Simulation summary

compound; symmetry; system; method; remark; result; observed
tungstia (WO3); No. 113; Ru on the W site, 1/8 substitution; PBEsol; doubtful; "total spin magnetic moment of the cell 0.444 Bohr magnetons; maximum local spin moment 0.181 Bohr magnetons"; -
Al4Ga3P2As5; No. 160; Se on the As site (site 1 of 5), 1/15 substitution; r²SCAN; -; "cell length a 3.981 Å; c lattice constant 68.08 Å; average distance from the dopant site to its 4 nearest neighbors 2.548 Å; relative variation of the volume per atom 0.596 %"; -
Ga5As3Te3; No. 25; -; r²SCAN; -; "cell length a 4.082 Å; unit cell dimension b 12.30 Å; c lattice constant 5.819 Å"; -
Ba-Pd-Ga compound Ba3Pd2Ga2; No. 71; (100) surface plane, 4.3 Å thin film; HSE06; -; vacuum work function 2.7 eV; -
CaPdCuGa; R3m; -; PBEsol; -; E_f -0.5 eV per atom; -
InSiTe3; No. 162; -; HSE06; -; "calculated largest eigenvalue gap in the neighborhood of the Fermi level 0.954 eV; calculated highest occupied to lowest unoccupied eigenvalue gap 0.954 eV"; -
Nb-Mo-Zn compound Nb2MoZn; No. 123; (110) surface plane, 4.6 Å thin film; PET-OMat-S (machine-learned potential); -; surface formation energy 1.9 J m⁻²; -
Cu3AsS4; Pmn21; Mo substituting for As, 1 in 4; HSE06; -; calculated largest eigenvalue gap in the neighborhood of the Fermi level 0.903 eV; undoped Cu3AsS4 (enargite, Pmn21): band gap = 1.3 eV
Co5PdCu2O2; I4/mmm; -; r²SCAN; -; calculated band gap Eg 0.0 eV; -
V-Mo-Co compound V4Mo3Co; No. 123; Mn on the Mo site (8-fold site), 1/12 substitution; r²SCAN; doubtful: it includes the strain energy of another functional's geometry; substitution energy E_sub 0.3 eV; -
titanium indium selenide (Ti3In2Se6); No. 12; (010) surface plane, 5.3 Å thin film; r²SCAN; -; electron affinity (EA) 4.6 eV; -
(110) ordered Zr0.5Ti0.5Pd surface; No. 123; 10.8 Å thin film; HSEsol; -; vacuum work function 3.9 eV; -